First-principles data

r²SCAN and HSE06 run on B-type gadolinium oxide finished: highest polar longitudinal frequency = 616 cm-1
r²SCAN+U and HSE06 run on CaFeV(P2O7)2 (No. 1) finished: highest polar longitudinal frequency = 1283 cm-1
r²SCAN+U and HSE06 run on kanonaite (MnAlSiO5) finished: highest polar longitudinal frequency = 1060 cm-1
r²SCAN and r²SCAN+rVV10 run on AgIn3P2Se2 (No. 115) finished: highest polar longitudinal frequency = 335 cm-1
DFT (r2SCAN) run on MoTeO6 (No. 148) finished: highest polar longitudinal frequency = 896 cm-1
DFT (r2SCAN) run on Ba2CaB6O12 (R-3c) finished: highest polar longitudinal frequency = 1521 cm-1
DFT (r2SCAN) run on Ba2HfO2S2 (No. 139) finished: highest polar longitudinal frequency = 453 cm-1
DFT (r2SCAN) run on rubidium lanthanum oxide RbLaO2 (No. 166) finished: highest polar longitudinal frequency = 474 cm-1
DFT (r2SCAN) run on LaSi3N5 (No. 19) finished: highest polar longitudinal frequency = 1218 cm-1
DFT (r2SCAN) run on LiSr4Si4N8F (No. 104) finished: highest polar longitudinal frequency = 1116 cm-1
r²SCAN and r²SCAN+rVV10 run on calcium yttrium selenide CaY2Se4 (No. 74) finished: highest polar longitudinal frequency = 264 cm-1
r²SCAN+U and HSE06 run on CaMnO2 (R-3m) finished: highest polar longitudinal frequency = 571 cm-1
DFT (r2SCAN) run on calcium nitride chloride (No. 166) finished: highest polar longitudinal frequency = 519 cm-1
DFT (r2SCAN) run on magnesium gallate (No. 160) finished: highest polar longitudinal frequency = 729 cm-1
r²SCAN and r²SCAN+rVV10 run on strontium aluminum telluride SrAl2Te4 (No. 97) finished: highest polar longitudinal frequency = 333 cm-1
DFT (r2SCAN) run on orthorhombic dysprosium aluminate finished: highest polar longitudinal frequency = 759 cm-1
r²SCAN+U and HSE06 run on NiAs2O4 (No. 135) finished: highest polar longitudinal frequency = 800 cm-1
DFT (r2SCAN) run on ordered In0.125Ga0.875N (No. 8) finished: highest polar longitudinal frequency = 725 cm-1
r²SCAN and r²SCAN+rVV10 run on strontium zinc phosphide Sr2ZnP2 (No. 72) finished: highest polar longitudinal frequency = 309 cm-1
DFT (r2SCAN) run on hafnium nickel bismuth antimonide Hf3Ni4Bi2Sb2 (No. 121) finished: highest polar longitudinal frequency = 243 cm-1
DFT (r2SCAN) run on lithium tungstate-I finished: highest polar longitudinal frequency = 957 cm-1
DFT (r2SCAN) run on BaLa2BeO5 (P21/c) finished: highest polar longitudinal frequency = 814 cm-1
DFT (r2SCAN) run on potassium cadmium oxide K2CdO2 (No. 60) finished: highest polar longitudinal frequency = 478 cm-1
r²SCAN and r²SCAN+rVV10 run on InAsSe3 (No. 36) finished: highest polar longitudinal frequency = 253 cm-1
DFT (r2SCAN) run on ordered CuGa0.5Al0.5S2 (No. 121) finished: highest polar longitudinal frequency = 467 cm-1
DFT (r2SCAN) run on CaGa2Sb2O7 (No. 155) finished: highest polar longitudinal frequency = 895 cm-1
PBEsol+U run on magnesium vanadium oxide MgVO2 (No. 166) finished: highest polar longitudinal frequency = 665 cm-1
DFT (r2SCAN) run on calcium tantalum oxide Ca4Ta6O19 (No. 197) finished: highest polar longitudinal frequency = 818 cm-1
r²SCAN and HSE06 run on Rb2CuV2O4(PO4)2 (No. 14) finished: highest polar longitudinal frequency = 1143 cm-1
r²SCAN+U and HSE06 run on BaNi(SO4)2 (No. 12) finished: highest polar longitudinal frequency = 1291 cm-1
r²SCAN and r²SCAN+rVV10 run on cesium neodymium mercury selenide CsNdHgSe3 (No. 63) finished: highest polar longitudinal frequency = 196 cm-1
r²SCAN and HSE06 run on strontium copper uranium sulfide Sr2Cu2US5 (No. 12) finished: highest polar longitudinal frequency = 346 cm-1